Task: estimate the HSE06 ΔSCF on r2SCAN geometries result for an O atom (neighbours In at 2.07 Å (which has 4 O), In at 2.16 Å (5 O), In at 2.18 Å (6 O); 3.63 Å from the defect) at an O vacancy holding two H (charge 0; as two H on metals; the missing O was bonded to 2 Ga and 2 Zn; nearest metals Ga at 1.8 Å, Zn at 2.1 Å, Ga at 2.7 Å, Zn at 2.7 Å and Zn at 3.6 Å) in amorphous InGaZnO4 of low density (5.24 g/cm³) (remark: not checked against measurements; a learned potential made the glass; includes a lasting rearrangement of the glass).
Answer: EB(O 1s) − ⟨EB(O 1s, defect-free film)⟩ -0.93 eV